Task: estimate the RPBE//r2SCAN+rVV10 result for the etch reaction AlF3(s) + 2 CO(g) → AlF3(CO)2(g) of AlF₃ bulk phase (R-3c) (remark: only r2SCAN+rVV10 has a lab check's verdict).
Answer: overall reaction energy, normalized per atom removed 1.10 eV

Task: estimate the RPBE//r2SCAN+rVV10 result for the reaction Zn* + 2 F* + Htfac(g) → Zn vacancy + ZnF(tfac)(g) + HF(g) (tfac = trifluoroacetylacetonate) at a top Zn atom (originally bonded to 4 F and 1 O) on fluorinated wurtzite ZnO(10-10) with 11.9 F/nm² (surface unit cell of 1.34 nm²) (remark: r2SCAN+rVV10 missed its lab check on which materials etch; the surface is metastable, as it has a lower form).
Answer: overall reaction energy, normalized per atom removed 1.19 eV

Task: estimate the HSE06-D3(BJ)//r2SCAN+rVV10 result for the etch reaction 1/2 In2O3(s) + 3 HCl(g) + CO(g) → InCl3(CO)(g) + 1.5 H2O(g) of In₂O₃ bulk phase (Ia-3) (remark: only r2SCAN+rVV10 has a lab check's verdict; the last uptake includes an O atom's return to its site).
Answer: overall reaction energy, normalized per atom removed -0.67 eV

Task: estimate the HSE06-D3(BJ)//r2SCAN+rVV10 result for the reaction Al* + 3 F* + 2 SiBr4(g) → Al vacancy + AlFBr2(g) + 2 SiFBr3(g) at a top Al atom (originally bonded to 3 F and 3 O) on fluorinated α-Al₂O₃(0001) with 10.2 F/nm² (after surface restructuring, in a cell of 1.37 nm²) (remark: r2SCAN+rVV10 missed its lab check on which materials etch; the starting site has a lower form; the surface has many rebuilt forms, and lower ones may exist).
Answer: overall reaction energy, normalized per atom removed 4.00 eV

Task: estimate the HSE06-D3(BJ)//r2SCAN+rVV10 result for the etch reaction LaF3(s) + H2O(g) → LaF2(OH)(g) + HF(g) of LaF₃ bulk phase (P-3c1) (remark: only r2SCAN+rVV10 has a lab check's verdict).
Answer: overall reaction energy, normalized per atom removed 5.08 eV

Q: What does r2SCAN+rVV10 give for the reaction Ga* + 3 F* + NH3(g) → Ga vacancy + GaF3(NH3)(g) at a top Ga atom (originally bonded to 3 F and 2 O) on β-Ga₂O₃(010) slab with a fluorinated surface holding 11.6 F per nm² (surface unit cell of 1.37 nm²) (remark: not checked against measurements; the surface is metastable, as it has a lower form)?
A: The overall reaction energy, normalized per atom removed is 3.24 eV.

Task: estimate the ωB97M-V//r2SCAN+rVV10 result for the reaction Zn* + 2 F* + 2 Sn(acac)2(g) → Zn(acac)2(g) + 2 SnF(acac)(g) at the added Zn atom (originally bonded to 5 F) on ZnF₂(110) with one added ZnF₂ unit (surface unit cell of 1.65 nm²) (remark: r2SCAN+rVV10 missed its lab check on which materials etch).
Answer: overall reaction energy, normalized per atom removed 0.95 eV

Task: estimate the HSE06-D3(BJ)//r2SCAN+rVV10 result for the etch reaction LaCl3(s) + PMe3(g) → LaCl3(PMe3)(g) of bulk LaCl3 (P63/m) (remark: only r2SCAN+rVV10 has a lab check's verdict).
Answer: overall reaction energy, normalized per atom removed 2.31 eV